Computed values

Gd1 Na1 Os3 Si3 in P4/nmm | r2SCAN | mean surface energy of the equilibrium shape 0.60 J/m² | share of the equilibrium shape on its main form of face 80 % | flatness of the equilibrium shape 7.81 | elongation of the equilibrium shape 1 | sphericity of the equilibrium shape 0.50 | formation energy of a 5 nm particle -0.387 eV per atom